1. ordered ScTiSb0.5As0.5 (space group I4mm): r2SCAN meta-GGA states at Fermi level with spin-orbit coupling 0.56 per eV per atom
2. CsLiLa2S4 (space group Cmcm): HSE06 hybrid DFT theoretical least direct gap 2.89 eV, theoretical band gap with spin-orbit coupling 2.84 eV
3. CsRb2UBr6 (space group P21/c): r²SCAN+U net moment 0.30 μB/atom
4. Sc4SnN3 (space group P63/mmc): r2SCAN meta-GGA volume 14.1 Å³/atom
5. KNaTcBr6 (space group P-31c): r²SCAN+rVV10 field gradient Vzz (Br) 33.8 ×10²¹ V/m², field gradient's asymmetry (Br) 0.11, quadrupole coupling size (Br) 252 MHz, highest NQR line (Br) 126 MHz
6. RbGd2CuSe4 (space group Cmcm): r²SCAN+rVV10 shifted to the HSE06 gap theoretical onset above band gap 0.36 eV, onset of direct absorption at 10 per μm 2.99 eV, direct absorption at 589 nm 1.1 per μm, efficiency of an ideal solar cell 0.5 μm thick by direct absorption 14.8 %
7. Sc2S3 (space group C2/c): r2SCAN meta-GGA electron mass (at 3° from [101]) 0.31 m_e, electron mass (along b) 0.39 m_e, electron mass (at 2° from [10−1]) 1.9 m_e
8. BaBiRuO6 (space group P312): r2SCAN meta-GGA volume 16.3 Å³/atom
9. BiSbTe3 (space group P21/m): r²SCAN+rVV10 nearest neighbours (Sb–Te) 2.98 Å, nearest neighbours (Bi–Te) 3.01 Å
10. CaNpVO6 (space group P21/c): r²SCAN+U electrons per atom (filled shells, O 2p) 4.7, band centre from the valence band top (filled shells, O 2p) -3.11 eV
11. Ca4Al (space group Ibam): r2SCAN meta-GGA magnetisation 0.025 T, spin polarisation at Fermi level 17 %
12. RbPuSnSe3 (space group P21/m), 119Sn Mössbauer spectrum: r²SCAN+rVV10 isomer shift against CaSnO3 or SnO2 (Sn) 2.84 mm/s, quadrupole splitting (Sn) 0.95 mm/s, field gradient Vzz (Sn) -11.4 ×10²¹ V/m², field gradient's asymmetry (Sn) 0.15
13. LaMo2SbO9 (space group C2/c): r2SCAN meta-GGA electron mass (at 14° from a) 3.2 m_e, electron mass (at 14° from the normal to the ab plane) 3.7 m_e, electron mass (along b) 6.3 m_e
14. CaLa2S2F4 (space group I4/mmm): HSE06 hybrid DFT theoretical band gap 2.66 eV
15. Cs3ScTa2O8 (space group P-3m1): r2SCAN meta-GGA volume 19.5 Å³/atom
16. Cd2Ru(CN)6 (space group P-31m): r2SCAN meta-GGA distance to the next valence band 0.00 eV
17. Ac2AsH2I (space group P-3m1): r2SCAN meta-GGA theoretical least direct gap with spin-orbit coupling 2.03 eV
18. C7H8O3S (space group P212121): r²SCAN+rVV10 field gradient Vzz (S) 16.7 ×10²¹ V/m², field gradient's asymmetry (S) 0.72, quadrupole coupling size (S) 28.0 MHz, highest NQR line (S) 15.2 MHz
19. TiFeGe (space group I4/mmm): r2SCAN meta-GGA unscreened plasma energy of free electrons 3.56 eV, least unscreened plasma energy over polarisations 3.38 eV, lowest plasmon 18.44 eV, sunlight absorbed by an opaque piece 45 %, daylight through a 10 nm film 24 %, width of hyperbolic range 0.00 eV
20. Ca3LaIr2 (space group C2/m): r2SCAN meta-GGA states at the Fermi level 0.52 per eV per atom
21. Li3Pd4Ge (space group I4/mmm): r2SCAN meta-GGA mean Bader basin volume (Li) 3.0 Å³, mean Bader basin volume (Pd) 20.6 Å³, mean Bader basin volume (Ge) 13.9 Å³
22. Rb6BrCl2F3 (space group C2/m): r²SCAN+rVV10 shifted to the HSE06 gap refractive index at 589 nm (along b) 1.55, refractive index at 589 nm (at 49° from a) 1.55, refractive index at 589 nm (at 34° from c) 1.57
23. Sr6ZnTc2O12 (space group C2/m): r2SCAN meta-GGA electrons per atom (filled shells, Zn 3d) 9.9, band centre from the valence band top (filled shells, Zn 3d) -5.09 eV, electrons per atom (filled shells, Tc 4d) 4.6, band centre from the valence band top (filled shells, Tc 4d) -4.44 eV, electrons per atom (filled shells, O 2p) 5.1, band centre from the valence band top (filled shells, O 2p) -3.17 eV
24. In3OCl7 (space group P3m1): r²SCAN+rVV10 shifted to the HSE06 gap onset of direct absorption at 1 per μm 4.33 eV, theoretical onset above band gap 0.12 eV, onset of direct absorption at 10 per μm 5.18 eV, direct absorption at 589 nm 0.00 per μm, efficiency of an ideal solar cell 0.5 μm thick by direct absorption 0.0 %
25. Sr2Au4Ge3Bi (space group P-4m2): r2SCAN meta-GGA theoretical band gap with spin-orbit coupling 0.00 eV
26. Tl2Ba2CaCu2O8 (space group I4/mmm): r²SCAN+U mean Bader charge (Tl) 1.45 e, mean Bader charge (Ba) 1.55 e, mean Bader charge (Ca) 1.59 e, mean Bader charge (Cu) 1.06 e, mean Bader charge (O) -1.21 e
27. CuAl (space group C2/m): r2SCAN meta-GGA resistivity times mean free path along worst axis 14.1 ×10⁻¹⁶ Ω m²
28. SnGeSe3 (space group P-31m): r²SCAN+rVV10 theoretical band gap 0.00 eV
29. CaMg(TeO3)2 (space group C2/c): r2SCAN meta-GGA nearest neighbours (Te–O) 1.85 Å, nearest neighbours (Mg–O) 1.92 Å, nearest neighbours (Ca–O) 2.22 Å
30. OsOCl3 (space group P42/mnm): r²SCAN+rVV10 nearest neighbours (Os–O) 1.85 Å, nearest neighbours (Os–Cl) 2.25 Å
31. La2AgGa3 (space group P3m1): r2SCAN meta-GGA field gradient Vzz (Ag) 16.2 ×10²¹ V/m², field gradient's asymmetry (Ag) 0.00
32. BaIr2O6 (space group R3): r2SCAN meta-GGA elastic constant (C11) 144 GPa, elastic constant (C12) 58.2 GPa, elastic constant (C13) 64.0 GPa, elastic constant (C33) 148 GPa, elastic constant (C44) 54.2 GPa, elastic constant (C14) -12.4 GPa